Simulation summary

Formula  Space group  System  Functional  Remark  Result
Ru  Fm-3m  in uniaxial strain normal to (111), lateral lattice held  GGA-PBEsol  past the first instability in r2SCAN  true stress at 6% elongation 32.6 GPa; true stress at 9% elongation 43.1 GPa; true stress at 12% elongation 50.2 GPa; true stress at 15% elongation 54.5 GPa; true stress at 18% elongation 56.5 GPa; true stress at 21% elongation 56.7 GPa
the reaction N2O* → NO* + N* on Mo(110) precovered with 4.5 N(CH3)2 per nm²  -  1.12 nm² cell  rev-vdW-DF2  not checked against measurements; an adsorbed state may be short-lived; it may split as it lands; the layer rearranges into a higher form than its reference, and a lower one may exist  surface reaction energy ΔE, each adsorbate in its own cell -2.32 eV
the reaction ZrF2* + H* → ZrF* + HF* on Si-terminated ZrSi2(021) (axes c < a < b)  -  -  r2SCAN+rVV10//rev-vdW-DF2  the same calculation in rev-vdW-DF2 missed its lab check; the saddle is only one stage's, and another may be higher; DFT didn't follow the whole path  activation barrier with respect to the separately adsorbed reactants 2.25 eV
amorphous ternary oxide containing gallium and zinc in a mole ratio of 1 to 5  -  Zn atom (bonded to 4 O at 1.94 to 2.08 Å), defect-free, quenched sample 4  HSE06 on r2SCAN geometries  such values missed their lab check; a learned potential made the glass  C_Q (e²qQ/h) of ⁶⁷Zn 22.5 MHz
a 4-atom Mg cluster on bare C54-TiSi2(001)  -  unreacted with the surface  r2SCAN+rVV10  this method missed its lab check; rests on an intact structure that is metastable against reacting with the surface; the thin slab distorts; the surface is metastable, as it has a lower form  E(heaped or upright) − E(flat-lying) 1.07 eV
m-HfO2  -  niobium–lanthanum defect pair (Nb_Hf–La_Hf), charge 0, atom: O with 1 Nb at 1.95 Å and 2 Hf at 2.13 to 2.18 Å, 1.9 Å from the defect  r²SCAN  -  ground-state Bader charge of O -1.23 e; O Bader charge variation ΔQ with respect to the perfect lattice 0.06 e
Ta  Im-3m  mixed 1/2⟨111⟩ dislocation (character angle 71°) with an N interstitial, Burgers vector 1/2⟨111⟩, line along ⟨111⟩, glide plane (110), one defect per 8.5 Å of line  GGA-PBEsol  -  N nearest-neighbour distance in bulk 2.01 Å; Löwdin charge of N in the bulk -0.58 e
reaction Al(CH3CH(CH2)CH3)(hfac)* → Al(hfac)* + CH3CH(CH2)CH3* on Al/Cu-terminated η2-CuAl(001) (axes b < c < a)  -  hfac: hexafluoroacetylacetonate  r2SCAN+rVV10//rev-vdW-DF2  this method puts whole depositions too far uphill  surface reaction energy ΔE, each adsorbate in its own cell 0.83 eV
cubic In2O3  -  sodium at the indium position (Na_In), C2-symmetric In site, charge -2  HSE  -  smallest eigenvalue of the on-site force-constant matrix of Na 3.5 eV/Å²; on-site IFC of Na (intermediate axis) 5.3 eV/Å²; largest eigenvalue of the on-site force-constant matrix of Na 6.2 eV/Å²
TiB2 (titanium boride)  P6/mmm  solute Sn atoms, rich limits set by the pure elements or spontaneous vacancies, ignoring other compounds  r²SCAN  not checked against measurements; may not be converged with the cell's size; this route is in doubt  equilibrium E_a for interstitial diffusion from the ground-state site, Ti-rich 10.34 eV; equilibrium E_a for interstitial diffusion from the ground-state site, B-rich 13.17 eV
reaction NiO(tmeda)* → Ni(tmeda)* + O* on Ni(111)  -  tmeda: tetramethylethylenediamine  rev-vdW-DF2  this method puts whole depositions too far uphill  surface reaction energy ΔE, each adsorbate in its own cell 0.05 eV
amorphous In-Ga-Zn oxide (In:Ga:Zn = 2:3:1)  -  O atom (bonded to 2 Ga; 3.48 Å from the defect) at interstitial H (charge -1; as a hydroxyl; nearest metals Ga at 2.4 Å, Ga at 2.8 Å, Zn at 2.8 Å, In at 2.9 Å and In at 3.1 Å)  LAK on r2SCAN geometries  such values missed their lab check; a learned potential made the glass; it may ionize in a larger cell; metals trap two of the electrons, and in HSE06 such forms are almost never as stable as charge +1; includes a lasting rearrangement of the glass; the sign means little, as η is near 1  ¹⁷O quadrupolar coupling constant C_Q 4.18 MHz